DFT results

Calculations on a pair made of Si at the Hf position and a native O interstitial (Si_Hf–O_i) in o-hafnium oxide [Pca2_1] (charge -1, spin 1/2, about C1 symmetry, nucleus: Hf with 8 O at 2.12 to 2.44 Å, 2.26 Å from the atom with the most spin) with DD-PBE0 on HSE06 geometries (remark: this charge is never the stable one; the electron may be partly the host's own) yield a N↑ − N↓ in the atom's Voronoi cell of -0.010 electrons.
Calculations on the band of the Sn-O stretch of OH bonded to Sn (the higher in wavenumber of 2 such; one mode per cell) at the reacting site before the step Sn-O-H* + HfCl4 → Sn-O-HfCl3* + HCl (earlier: SnCl4 binds at O-H and loses Cl as HCl, then H2O replaces the grafted group's Cl with OH, releasing HCl (three times)) on α-cristobalite SiO2(101) with 4.9 single silanols per nm² (1.6 nm² cell) with rev-vdW-DF2 (remark: such values missed their lab check in r2SCAN+rVV10) yield a wave number (harmonic) of 597 cm⁻¹.
Calculations on an In atom (bonded to 5 O; to 6 O without the defect; 2.45 Å from the defect) at an O vacancy holding one H (charge -1; as H on metal; the missing O was bonded to 3 In and 1 Zn; nearest metals In at 2.1 Å, Zn at 2.3 Å, In at 2.4 Å, In at 2.4 Å and In at 3.1 Å) in a-In–Ga–Zn–O with cation ratio In:Ga:Zn = 1:3:6 with HSE06 on r2SCAN geometries (remark: such values missed their lab check, which had only other elements; a learned potential made the glass; it may ionize in a larger cell; metals trap two of the electrons, and in HSE06 such forms are almost never as stable as charge +1) yield a QCC C_Q for In-115 of -182 MHz.
Calculations on Al/Rh-terminated RhAl(110) with one Rh atom 0.2 Å below the surface replaced by Ir with BEEF-vdW on rescaled rev-vdW-DF2 geometries (remark: the same calculation in rev-vdW-DF2 missed its lab check on pure metals) yield an Ir_Rh defect formation energy with chemical potentials from solid Ir and solid Rh of 0.25 eV.
With TASK, we obtain for interstitial H near the SiO2/Si(111) interface (interface 1, 0.8 Å deep in Si, 2 bonded Si neighbours when charged +1, 1 when charged -1) (remark: one site in one model; a metastable level in HSE06; the same calculation in HSE06 missed its lab check) a defect level (+1/0) above EV of silicon of 0.85 eV.
Calculations on one N2 molecule in amorphous GeO2 (at one cell's bottleneck, in a ring of 8 Ge and 8 O atoms, centred 2.1 Å from the nearest atom of the undisturbed glass, closest contact N to O 2.56 Å) with rev-vdW-DF2 on r2SCAN+rVV10 geometries (remark: not checked against measurements; a learned potential made the glass; the top is approximate, as no saddle converged) yield an ETS − E_gas for permeation (TS: highest point of the easiest path through the glass, gas: free-gas reference state) of 0.78 eV and an Ea for diffusion (highest transition state on the easiest route through the glass vs. the most stable site) of 1.05 eV.
Calculations on decomposition of adsorbed CHC to adsorbed CH and adsorbed atomic carbon on the Rh(100) surface with optB88-vdW//rev-vdW-DF2 (remark: the same calculation in rev-vdW-DF2 missed its lab check) yield a transition-state energy relative to the adsorbed reactant of 1.21 eV.
With r2SCAN meta-GGA, we obtain for ruthenium diffusion along the CSL heterointerface of Mo(110) and Ti-terminated TiN(111) (14:13 surface unit cells, twist angle 0.8°, in-plane strain in TiN of 0.2% and -2.7%) (remark: this method missed its lab check; an idealized interface) an activation energy for diffusion along [-111] (including any defect formation energy) of 4.01 eV and an activation energy for diffusion along [1-12] (including any defect formation energy) of 4.01 eV.
With PBE0-D3(BJ)//ωB97X-D3(BJ), we obtain for the gas-phase dissociative ionization e⁻ + SnMe3(SMe) → SnMe3 + SMe⁺ (rearranged) + 2 e⁻ (remark: not checked against measurements) a 0 K thermochemical limit for the reaction of 11.03 eV.
Calculations on a single Bi adatom on clean TiC(100) (unreacted with the surface) with RPBE (remark: the same calculation in r2SCAN+rVV10 missed its lab check) yield an adatom adsorption energy vs. free atom, sign chosen so that positive means bound of 1.66 eV.
With ωB97M-V//r2SCAN+rVV10, we obtain for the reaction OH* + aniline → NHPh* + H2O (surface group's replacement) on hydroxylated α-Al2O3(0001), with 15.3 bridging OH per nm² (1.37 nm² cell) (remark: not checked against measurements; a higher saddle may lie on the way; a lower path may exist; the path ends above the lowest product, and the step's own rise may be far lower; the product isn't quite the equation's) an energetic span δE, max(Ej − Ei) with state j after state i, desorption included of 3.40 eV.
With r2SCAN meta-GGA, we obtain for an O atom (bonded to 1 In and 2 Ga; 3.84 Å from the defect) at an O vacancy holding one H (charge -1; as H on metal; the missing O was bonded to 2 In and 1 Ga; nearest metals Ga at 1.9 Å, In at 2.3 Å, In at 2.5 Å, In at 3.6 Å and Ga at 3.7 Å) in amorphous ternary oxide containing indium and gallium in a mole ratio of 1 to 1 (remark: not checked against measurements; a learned potential made the glass; it may ionize in a larger cell; metals trap two of the electrons, and in HSE06 such forms are almost never as stable as charge +1; without the cell's charged background, about 0.2 eV higher per unit of positive charge; with the core hole its sign may differ) an O 1s XPS binding energy shift (initial-state approximation) referenced to the mean of all O sites in the defect-free film of -0.43 eV and a defect-induced initial-state shift in the O 1s binding energy of the same atom of -0.38 eV.
With HSE06 hybrid DFT, we obtain for a fluorine divacancy (V_F–V_F) in cubic calcium fluoride (most stable geometry for each charge state) (remark: the supercell may bias an open shell's anisotropy; not checked against measurements) an E_f(strained) − E_f(unstrained) for q = -1 at EF = E_VBM, hydrostatic ΔV/V0 = -1.5% of 72 meV, an E_f(strained) − E_f(unstrained) for q = -1 at EF = E_VBM, hydrostatic ΔV/V0 = +1.5% of -77 meV, a formation energy shift for q = -1 at EF = EV under -2% in-plane biaxial strain on (001), energetically preferred orientation of 53 meV, a formation energy shift for q = -1 at EF = EV under +2% in-plane biaxial strain on (001), energetically preferred orientation of -299 meV, an E_form(ε = -1%) − E_form(ε = 0), uniaxial σ ∥ [110], q = -1, EF = EV, lowest-energy orientation of 4 meV and an E_form(ε = +1%) − E_form(ε = 0), uniaxial σ ∥ [110], q = -1, EF = EV, lowest-energy orientation of -44 meV.
With LAK on r2SCAN geometries, we obtain for an O atom (bonded to 1 Ga and 3 Zn at 1.87 to 2.02 Å) in a-In–Ga–Zn–O with cation ratio In:Ga:Zn = 1:1:2 (quenched sample no. 8, free of defects) (remark: such values missed their lab check; a learned potential made the glass) an electric quadrupole coupling constant C_Q of the O-17 nucleus of -1.69 MHz.
With r2SCAN ΔSCF, we obtain for a pair made of Ga at the Hf position and Y at the Zr position (Ga_Hf–Y_Zr) in HfZrO4 (HZO) [Pc] (polar orthorhombic phase, Hf and Zr in alternate (001) planes, charge 0, atom: O with 1 O at 1.50 Å, 1 Ga at 1.94 Å and 1 Zr at 2.32 Å, 1.9 Å from the defect) (remark: such values missed their lab check) an O 1s core-level shift relative to the same site in the perfect crystal of 2.64 eV, an O 1s core-level binding energy shift relative to the average over O sites in the perfect crystal of 2.42 eV, an initial-state term of ΔEB(O 1s) (defective minus perfect crystal, same site) of 2.66 eV and a screening contribution to the O 1s binding-energy shift with respect to the corresponding site in the pristine crystal of -0.02 eV.
Calculations on cubic (zinc blende) AlN with 12.5 cation% substitutional Ca and compensating N vacancies (4.17% of N sites) (0 GPa, Al42Ca6N46 quasirandom supercell, single configuration) with DFT-LDA (remark: not checked against measurements) yield an energy relative to the wurtzite-type (B4) structure of 108.0 meV per formula unit.
With TASK, we obtain for nitrogen vacancy near the Si3N4/Si(111) interface (at a depth of 5.4 Å in amorphous Si3N4 from interface 1, 3-fold coordinated by Si) (remark: one site in one model; the defect moves or rebonds away from this site; the same calculation in HSE06 missed its lab check) an effective U for charge state 0 of -1.86 eV.
Calculations on a surface O atom (bonded to H and 2 Zn; 0.1 Å above the adsorbate-free surface's top heavy atom) beside the adsorbed product of the step OH* + AcOH → OAc* + H2O on hydroxylated wurtzite ZnO(0001) (5.6 bridging OH/nm²) (surface coverage 0.92 nm⁻²) with r2SCAN+rVV10 (remark: the slab has an unscreened polarization field; the product may have lower forms) yield a bond length d(O-H) of 0.96 Å, a shortest O–Zn bond of 2.03 Å and a maximum O–Zn bond length of 2.04 Å.
Calculations on an F atom (in CF; bonded to C) of reacted CF2 (split into CF (on W) and F (on W)) on clean W(110) surface (surface coverage 0.88 nm⁻²) with RPBE ΔSCF on r2SCAN+rVV10 geometries (remark: not checked against measurements; other products may be lower) yield a ΔBE(F 1s) vs. F bonded to C in CF2(g) (adsorbate-free surface work function Φ added) of -5.50 eV.
With rev-vdW-DF2, we obtain for Al(CH3)Cp adsorbed on Al/Cu-terminated θ-CuAl2(101) a smallest bond length between Al of the adsorbate and Cu of the surface of 2.31 Å, a shortest aluminum-aluminum bond from adsorbate to surface of 3.01 Å, a smallest bond length between C of the adsorbate and Al of the surface of 2.37 Å, a longest Al–C bond in the adsorbed species of 2.50 Å and a longest carbon-carbon bond length in the adsorbate of 1.44 Å.
Calculations on As at the Te position (As_Te) in Mg3CdTe4 [P-43m] (chemically ordered alloy) with HSE06 hybrid DFT (remark: spin-orbit coupling matters here, and is left out; the host's gap may be too narrow; not checked against measurements) yield a (1+/1-) level relative to the valence band maximum of 0.61 eV and a (1+/1-) level's depth below the conduction band minimum of 2.14 eV.
Calculations on CH2CHCH* → CHCHCH* + H* on Pt(111) with r2SCAN+rVV10//rev-vdW-DF2 (remark: the same calculation in rev-vdW-DF2 missed its lab check) yield a transition-state energy relative to the adsorbed reactant of 0.71 eV.
Calculations on Ta at the Sc position (Ta_Sc) in bixbyite scandium oxide (24d site, 6-fold O coordination, mean distance 2.12 Å) with HSE06 hybrid DFT yield a nearest-neighbour Ta–O distance, charge state +2 of 1.97 Å, a magnitude of the Ta displacement from its lattice site for defect charge +2 of 0.02 Å, a nearest-neighbour Ta–O distance, charge state +1 of 1.99 Å, a magnitude of the Ta displacement from its lattice site for defect charge +1 of 0.03 Å, a nearest-neighbour Ta–O distance, charge state 0 of 1.99 Å and a magnitude of the Ta displacement from its lattice site for defect charge 0 of 0.31 Å.
With rev-vdW-DF2, we obtain for solid Ru(C9H15N2Si)2(cod) (C9H15N2Si has SMILES Cc1cc[n-]c(=N[Si](C)(C)C)c1) (molecular crystal, SG C2/c, 4 f.u./primitive cell) (remark: this method missed its lab check on differences between like compounds; this functional's sublimation energies depend on the pseudopotentials) an electronic sublimation energy (no vibrational corrections) of 166.6 kJ mol⁻¹, an estimated sublimation enthalpy ΔH_sub at 298 K (static ΔE_sub − 2RT) of 161.7 kJ mol⁻¹, an energy cost of breaking up the lattice into free molecules without geometry relaxation of 174.1 kJ mol⁻¹ and an energy change upon gas-phase geometry optimization of a molecule extracted from the crystal of -7.5 kJ mol⁻¹.